Computed values

HgZn$_{2}$S$_{2}$Se [P3m1] by PBE → unit-cell parameter a 4.002 Å, unit cell dimension c 20.24 Å
PdNi4 [C2/m] by PET-OMat-S (machine-learned potential) → mean atomic volume 11.8 Å³/atom
W$_{2}$CO [P3m1], (11$\bar{2}$0) facet, 8.8 Å thick film by r²SCAN (remark: doubtful: it includes the strain energy of another functional's geometry) → surface formation energy 0.62 J/m2
Ba$_{2}$Bi$_{3}$ [Immm], (010) facet, 7.8 Å thick film by revPBE+D3(BJ) → WF 3.77 eV
NbMoS$_{2}$Se$_{2}$ [P$\bar{6}$m2], Nb$_{\mathrm{Mo}}^{0}$ center, cell size N$_{atoms}$ = 24 by LDA (VWN) (remark: doubtful) → N(E) within ~0.4 eV of E$_{F}$ 0.526 states/eV per atom
yttrium monochloride, S$_{\mathrm{Cl}}$ center in a sheet, 12.5% S doping by PBEsol → N(E) within ~0.4 eV of E$_{F}$ 1.107 states/eV per atom
hcp aluminium, (11$\bar{2}$0) facet, 15.8 Å thick film by EAM (force field) → surface formation energy 0.98 J/m2; vs expt.: Al (Fm-3m): mean surface energy = 0.98 J/m² (solid-vapor surface)
ordered Ba$_{0.75}$Sr$_{0.25}$MoO$_{4}$ [P1], F$_{\mathrm{O}}$ center (site 16 of 16), 1 of 32 replaced by PBEsol → total magnetization of the cell 1 Bohr magnetons, maximum local spin moment 0.351 Bohr magnetons
Th$_{2}$Al [I4/mcm], (101) facet, 11.2 Å thick film by r²SCAN → mean distance to the closest neighbouring atom 3.062 Å, separation of the film's two opposite outermost atomic planes 9.706 Å, shortest interatomic distance 2.838 Å
ordered Hf$_{0.75}$Zr$_{0.25}$O$_{2}$ [Amm2], N$_{\mathrm{O}}$ center (site 2 of 6), 1 of 16 replaced by PBE → calculated maximum bandgap in the neighbourhood of the Fermi energy 3.030 eV, calculated E$_{gap}$ (HOMO-LUMO) 0.355 eV
HfSnS2Se2, Sb substituting for Sn in a sheet, 25% Sb by PBEsol → N(E) within ~0.4 eV of E$_{F}$ 0.147 states/eV per atom
chalcopyrite AGS [I$\bar{4}$2d], (110) facet, 4.1 Å thick film by PBE → CBM depth below vacuum 3.84 eV
Fe2CoNi [Pmmm] by MACE-MPA-0 (machine-learned potential) → mean atomic volume 11.5 Å³/atom
Mn5Si3-type Y$_{5}$Si$_{3}$, Bi$_{\mathrm{Si}}$ center, 16.7% Bi doping by r²SCAN → unit-cell parameter a 8.558 Å, unit cell dimension c 6.408 Å, average distance from the dopant site to its 11 nearest neighbors 3.302 Å, change in cell volume per atom 2.790 %
rock-salt CsCl [Fm-3m], Te substituting for Cl, 1 in 16 by PBE → calculated maximum bandgap in the neighbourhood of the Fermi energy 3.248 eV, calculated E$_{gap}$ (HOMO-LUMO) 0.000 eV; vs expt.: undoped CsCl (Pm-3m): band gap = 8.2 eV
ordered Si$_{0.5}$Ge$_{0.5}$ [P3m1], (11$\bar{2}$0) facet, H-passivated thin film, t = 8.0 Å by r²SCAN+SOC → CBM depth below vacuum 3.34 eV
Sc$_{2}$TiRu$_{3}$ [P$\bar{3}$m1] by PBEsol → free-carrier plasma energy averaged over all directions 6.323 eV, intraband plasma energy for polarisation parallel to the basal plane 6.228 eV, ω$_{p}$ ∥ c 6.510 eV, orientationally averaged ρλ figure of merit 7.934 10⁻¹⁶ Ω m², ab-plane ρ × λ 8.158 10⁻¹⁶ Ω m², ρ$_{0λ}$ along c 7.522 10⁻¹⁶ Ω m²
RuFe$_{2}$Ni [P4/mmm], (110) facet, 4.2 Å thick film by r²SCAN → net spin moment 2.14 μB per atom
tantalum monophosphide [I4$_{1}$md], Nb$_{\mathrm{Ta}}$ center, 1 of 18 replaced by r²SCAN → substitution energy E$_{sub}$ -0.20 eV
PdSi [P4/nmm], (001) surface, 15.1 Å film by r²SCAN (remark: doubtful: it includes the strain energy of another functional's geometry) → surface formation energy 1.06 J/m2
WMoGe4 [Cmme], (110) surface, 6.1 Å film by MACE-MPA-0 (machine-learned potential) → surface formation energy 1.66 J/m2
CuInO2 [R3m] by PBE → unit-cell parameter a 3.476 Å, unit cell dimension c 16.37 Å, ρ$_{calc}$ 6.119 g/cc, mean distance to the closest neighbouring atom 2.077 Å, shortest interatomic distance 2.025 Å
HfV2H4 [I41/a] by LAK (remark: doubtful: it includes the strain energy of another functional's geometry) → formation energy -0.33 eV atom⁻¹
MgLuLi$_{2}$ [Fm$\bar{3}$m], (110) facet, 7.5 Å thick film by MACE-MPA-0 (machine-learned potential) → surface formation energy 0.73 J/m2
Mo3ReS8 [Pmm2], V substituting for Mo (site 1 of 3), 1 in 6 by PBEsol (remark: doubtful: it includes the strain energy of another functional's geometry) → substitution energy E$_{sub}$ -0.48 eV
tantalum(V) oxide [Cmmm], (110) facet, 3.7 Å thick film by PBE0@PBE → CBM depth below vacuum 2.91 eV; vs expt.: Ta2O5 (phase not stated): electron affinity = 3.3 eV
ordered Ge$_{0.5}$Si$_{0.5}$O$_{2}$ [Cmmm], (010) facet, 15.3 Å thick film by PBEsol → ionization potential (IP) 7.70 eV
C40 vanadium disilicide, (0001) facet, 4.2 Å thick film by PBE → surface formation energy 2.05 J/m2
Hf$_{4}$CrN$_{5}$ [I4/m], P$_{\mathrm{N}}$ center (next to 2 Cr and 4 Hf), 1 of 15 replaced by PBEsol → substitution energy E$_{sub}$ 3.04 eV
Re$_{2}$N [P6$_{3}$/mmc], (10$\bar{1}$0) facet, 5.0 Å thick film by revPBE → N(E) within ~0.2 eV of E$_{F}$ 0.544 states/eV per atom
Bi$_{3}$Sb$_{3}$Se$_{4}$Te$_{5}$ [Cm] by PBE+D3(BJ) → formation energy -0.26 eV atom⁻¹
ordered Sn$_{0.25}$Si$_{0.25}$Ge$_{0.5}$ [C2/m] by PBE → shortest distance between non-H atoms 2.426 Å